{"formula": "GeS2", "sg": "Fdd2", "case": "+1.6% uniaxial strain along [010], other dimensions held", "xc": "DFT-r2SCAN", "strain energy per atom [meV atom⁻¹]": 1.326, "uniaxial stress (tension positive) [GPa]": 0.916}
{"formula": "HfZrRu2Sn2", "sg": "P-4m2", "xc": "DFT (LDA)", "remark": "doubtful: it includes the strain energy of another functional's geometry", "ΔEf [eV atom⁻¹]": -0.30}
{"formula": "HfV2S3Se3", "sg": "P3m1", "xc": "r2SCAN+D3(BJ)", "total magnetic moment per atom [Bohr magnetons per atom]": 0.23}
{"formula": "Li2SnGeSe4", "sg": "Cm", "xc": "SevenNet-l3i5 (machine-learned potential)", "ΔEf [eV atom⁻¹]": -0.69}
{"formula": "Hf2AlC", "sg": "R3m", "case": "on the lattice of Hf2GaC", "xc": "PET-OMAD-S (machine-learned potential)", "wavenumber of the lowest-lying optical phonon at the Brillouin zone centre (negative if imaginary) [cm^-1]": 138.9}
{"formula": "Hg2Cd2Se3Te", "sg": "Pm", "xc": "DFT-HSE06", "remark": "doubtful: the gap is so narrow that the bands may be inverted", "effective mass of electrons [m_0]": 0.03}
{"formula": "ordered ZnSe0.5S0.5", "sg": "P-4m2", "case": "2 + 2 superlattice", "xc": "DD-r2SCANH", "calculated electronic band gap [eV]": 3.23}
{"formula": "Ti4PAsBiSb", "sg": "P2/m", "case": "-3% biaxial strain in the (001) plane", "xc": "DFT-r2SCAN", "remark": "without LO-TO splitting", "top zone-centre optical mode [cm^-1]": 452}